non-crystalline Al2O3 with 7.2 surface OH groups per square nanometer, reaction O-H* + MoOCl4 → O-MoOCl3* + HCl at a full inhibitor layer of acetic acid (bound by AcOH + OH* → C2H3O2* + H2O; 5.4 per nm²), less one molecule per cell,, 1.11 nm² slab cell, gas phase at 10 Pa by transition-state theory on rev-vdW-DF2//r2SCAN+rVV10 (remark: not checked against measurements; a surface atom is drawn up, over an unknown barrier; an unconfirmed saddle; one patch of a glass that a learned potential made; the reference layer relaxed to a lower form; the slab has a lower form; with estimated vibrations) → log10 of the net rate per site in s⁻¹ at 250 °C, ignoring competing reactions -9.2, log10 of the net rate per site in s⁻¹ at 400 °C, ignoring competing reactions -7.1, log10 of the net rate per site in s⁻¹ at 550 °C, ignoring competing reactions -5.7
hydrogen interstitial near the heterointerface of an amorphous HfO2 film on amorphous InGa3Zn2O8, d = 3.4 Å from interface 2 into a-HfO2, bonding: 1 O (q = +1), 2 Hf (q = -1) by HISS (remark: one site in one model; shallow levels aren't counted) → Fermi-level-independent charge state in the band gap of amorphous InGa3Zn2O8 1 e
the gas-phase dissociative electron attachment e⁻ + Ni(OH) → Ni⁻ + OH by PBE0-D3(BJ)//ωB97X-D3(BJ) (remark: not checked against measurements; the double hybrid and the other functionals disagree) → thermochemical threshold E_th(0 K) 2.23 eV
the reaction cyclo[C(CHCH)CHCHCHCHCH]* → cyclo[C(CCH)CHCHCHCHCH]* + H* on Mo(110) by rev-vdW-DF2 (remark: not checked against measurements) → Δ_rE for separately adsorbed species -0.64 eV
pair of neutral Sn and Bi atoms in vacuum, lowest-lying state found, measured from the free-atom dissociation limit by scalar-relativistic Hartree-Fock (remark: not checked against measurements; lacks spin-orbit coupling, which matters here) → potential energy of interaction with the atoms 2 Å apart 5.701 eV, potential energy of interaction with the atoms 2.2 Å apart 2.211 eV, potential energy of interaction with the atoms 2.4 Å apart 0.617 eV
amorphous In-Ga-Zn oxide (In:Ga:Zn = 3:1:1), Zn atom (bonded to 4 O; 2.38 Å from the defect) at interstitial H (charge +1; as a hydroxyl; nearest metals Zn at 2.4 Å, Zn at 2.4 Å, In at 2.6 Å, Zn at 2.8 Å and Zn at 2.9 Å) by HSE06 on r2SCAN geometries (remark: such values missed their lab check; a learned potential made the glass) → electric quadrupole interaction constant C_Q(⁶⁷Zn) 23.1 MHz
(111) surface of TiN with a full oxygen overlayer where the next nitrogen layer would lie and hydrogen on every third oxygen atom, Zr atom (bonded to 4 Cl, and to O of the surface) of intact adsorbed ZrCl4, θ = 1.08 nm⁻² by r2SCAN ΔSCF on r2SCAN+rVV10 geometries (remark: not checked against measurements; an idealized termination; less sure for a transition metal in a compound) → Zr 3d5/2 BE shift from Zr with 4 bonded Cl neighbors in ZrCl4 vapor (WF of the adsorbate-free surface added) -4.23 eV, initial-state contribution to ΔCEBE(Zr 3d5/2) w.r.t. Zr bonded to 4 Cl in an isolated ZrCl4 molecule, with the work function φ of the adsorbate-free slab added -1.68 eV, Zr 3d5/2 binding-energy shift due to final-state effects, relative to zirconium bonded to 4 chlorine atoms in gaseous ZrCl4, after adding the work function of the surface without adsorbates -2.55 eV
reaction Ru(PhEt)(chd)* → Ru(cyclo[C(CHCH3)CHCHCHCHCH])(chd)* + H* on Ru(0001) precovered with 5.0 O per nm², 1.59 nm² cell, PhEt: ethylbenzene, chd: 1,3-cyclohexadiene by harmonic transition-state theory on rev-vdW-DF2 (remark: this method missed its lab check on clean surfaces' barriers; any barrier to entering the layer is left out; may be too fast, as any rise to the separated fragments isn't counted) → log10(reaction probability per collision from the gas) at 300 °C, site blocking by the layer ignored 0.0